First-principles data

We ran HSE on LuScB₂O₆ [R3̄] and found that its calculated band gap Eg is 6.59 eV.

When InGaPSb [Pmm2] ((100) biaxial strain, ε∥ = +3%, ε⊥ = 0) is calculated with WC, the ΔE vs. the undeformed cell is 20.40 meV per atom and the mean biaxial stress (tension positive) is 3.728 GPa.

We ran r2SCAN+SOC on HfNbMo [Imma] and found that its electronic DOS in a window of about ±0.2 eV centered on the Fermi energy is 0.970 states/eV per atom.

When BGa₂As₂Sb [P3m1] is calculated with r²SCAN (remark: without LO-TO splitting), the highest Γ-point phonon frequency is 607 cm-1.

When Sn₂Si₂CGe₃ [Amm2] (-4.5% [001] uniaxial strain, lateral dimensions fixed) is calculated with GGA-PBEsol, the calculated band gap Eg is 0.00 eV.

We ran GGA-PBEsol on Pb3ZnSTe3 [Amm2] and found that its frequency of the lowest Γ-point optical mode (negative values denote imaginary frequencies) is 30.02 cm-1.

We ran HSE on WMoN2 [P3m1] (remark: without LO-TO splitting) and found that its highest Γ-point phonon frequency is 757 cm-1.

When trititanium tetranitride [Pnma] is calculated with r²SCAN, the frequency of the lowest Γ-point optical mode (negative values denote imaginary frequencies) is -63.84 cm-1.

When MoPt2Se4Te2 [C2/m] is calculated with rev-vdW-DF2 (remark: doubtful: it includes the strain energy of another functional's geometry), the formation energy from the elements is -0.20 eV atom⁻¹.

We ran GGA-PBEsol on CoPt2Ni [C2/m] and found that its electronic DOS in a window of about ±0.4 eV centered on the Fermi energy is 1.331 states/eV per atom, its DOS spin polarization near EF is -54.08 %, its largest normal-mode wavenumber at the simulation cell's Brillouin-zone center is 247.3 cm-1 and its largest single-site spin moment (m_max) is 1.915 μ_B.

We ran GGA-PBEsol on KCdSbCl₆ [P312] and found that its mean electronic dielectric constant ε∞ is 3.283, its static refractive index n(0) averaged over directions is 1.812 and its birefringence Δn (ne − no) is -0.186.

We ran r²SCAN on Ga2SbN2As [P3m1] and found that its calculated band gap Eg is 0.00 eV.